Simulation summary

formula; space group; case; method; remark; result
VFeNi2; P4/mmm; +1% equibiaxial strain in (001), other strain components zero; PBEsol+DMFT; -; "largest lasting moment of a d shell in the paramagnet 0.734 μB; largest instantaneous moment of a d shell 1.931 μB; mass enhancement of the quasiparticles 1.765"
CuCdF5; C2/m; -; PBEsol+DMFT; -; "largest lasting moment of a d shell in the paramagnet 1.817 μB; largest instantaneous moment of a d shell 1.860 μB"
L10 FePt; -; -; PBEsol+DMFT; -; "largest lasting moment of a d shell in the paramagnet 2.547 μB; largest instantaneous moment of a d shell 2.791 μB"
TiFe2Al; P4/mmm; -; PBEsol+DMFT; -; "largest lasting moment of a d shell in the paramagnet 0.351 μB; largest instantaneous moment of a d shell 1.692 μB; mass enhancement of the quasiparticles 1.450"
CrAg5P; P4/mmm; keeping the CrPd5P lattice; PBEsol+DMFT; -; "largest lasting moment of a d shell in the paramagnet 4.454 μB; largest instantaneous moment of a d shell 4.516 μB"
Fe3Co3Pt2; Fmmm; -2.25% equibiaxial strain in (010), other strain components zero; PBEsol+DMFT; -; "largest lasting moment of a d shell in the paramagnet 2.026 μB; largest instantaneous moment of a d shell 2.500 μB"
Sc3CoIn2; P4/mmm; -; PBEsol+DMFT; -; "largest lasting moment of a d shell in the paramagnet 0.429 μB; largest instantaneous moment of a d shell 1.484 μB; mass enhancement of the quasiparticles 1.272"
TiVO4; Cmmm; -; PBEsol+DMFT; -; "largest lasting moment of a d shell in the paramagnet 0.888 μB; largest instantaneous moment of a d shell 1.545 μB; mass enhancement of the quasiparticles 3.107"
Ti2IrPtNi2Al2; P-4m2; -; PBEsol+DMFT; -; "largest lasting moment of a d shell in the paramagnet 0.185 μB; largest instantaneous moment of a d shell 1.563 μB; mass enhancement of the quasiparticles 1.308"
MoPt4; I4/m; -1.2% biaxial strain in the (001) plane; PBEsol+DMFT; -; "largest lasting moment of a d shell in the paramagnet 0.116 μB; largest instantaneous moment of a d shell 1.798 μB; mass enhancement of the quasiparticles 1.039"
Nb3Fe2Cu; P4/mmm; -; PBEsol+DMFT; -; "largest lasting moment of a d shell in the paramagnet 0.917 μB; largest instantaneous moment of a d shell 1.911 μB; mass enhancement of the quasiparticles 2.075"
Sc2RuAu; Fm-3m; -; PBEsol+DMFT; -; "largest lasting moment of a d shell in the paramagnet 0.078 μB; largest instantaneous moment of a d shell 1.442 μB; mass enhancement of the quasiparticles 1.052"
Zr2MoGe2; P4/mbm; -; PBEsol+DMFT; -; "largest lasting moment of a d shell in the paramagnet 0.107 μB; largest instantaneous moment of a d shell 1.744 μB; mass enhancement of the quasiparticles 1.068"
Ca2CrO3I; P4/nmm; on the lattice of Ca2CrO3Br; PBEsol+DMFT; -; "largest lasting moment of a d shell in the paramagnet 2.867 μB; largest instantaneous moment of a d shell 3.020 μB"
CdSr2MnO5; Immm; -; PBEsol+DMFT; not the ground state; "largest lasting moment of a d shell in the paramagnet 2.936 μB; largest instantaneous moment of a d shell 3.141 μB"
CrN; I4/mmm; under uniaxial strain of -3% in the [100] direction; PBEsol+DMFT; -; "largest lasting moment of a d shell in the paramagnet 2.642 μB; largest instantaneous moment of a d shell 2.898 μB"